Calculated properties

We ran G0W0@ωB97X-D3(BJ)//ωB97X-D3(BJ) on gaseous MeSH (name: methanethiol) (remark: not checked against measurements) and found that its ionization energy of occupied level 6, counted from the highest, degenerate levels grouped is 21.1 eV and its ionization energy of occupied level 7, counted from the highest, degenerate levels grouped is 24.7 eV.

We ran G0W0@ωB97X-D3(BJ)//ωB97X-D3(BJ) on gaseous SeHI (name: hydridoiodoselenium) (remark: not checked against measurements) and found that its ionization energy of occupied level 6, counted from the highest, degenerate levels grouped is 20.6 eV and its ionization energy of occupied level 7, counted from the highest, degenerate levels grouped is 23.6 eV.

We ran G0W0@ωB97X-D3(BJ)//ωB97X-D3(BJ) on gaseous GeMeCl (name: chloro(methyl)germanium) (remark: not checked against measurements) and found that its ionization energy of occupied level 6, counted from the highest, degenerate levels grouped is 22.6 eV and its ionization energy of occupied level 7, counted from the highest, degenerate levels grouped is 24.6 eV.